{"compound": "monoclinic C4H16Cl4FeN2", "space_group": "P2_1/c", "system": "at 2 GPa", "method": "HSE06+D3(BJ)", "largest spin moment on one atom [μB]": 3.586}
{"compound": "trigonal OsMnBaO6", "space_group": "P-31c", "method": "DFT (r2SCAN)", "largest spin moment on one atom [μB]": 2.696}
{"compound": "tetragonal CuWBa2O6", "space_group": "I4/mmm", "system": "+2% biaxial strain in the (001) plane, other dimensions held", "method": "hybrid DFT (HSE06)", "largest spin moment on one atom [μB]": 0.781}
{"compound": "cubic C4H12Br4FeP", "space_group": "F-43m", "system": "+1% biaxial strain in the (001) plane", "method": "DFT-LDA", "largest spin moment on one atom [μB]": 3.571}